First-principles data

We ran HSE12s on LiIn2S3I (space group Cm) (on the lattice of LiIn2Se3I) and found that its calculated electronic band gap is 2.3 eV.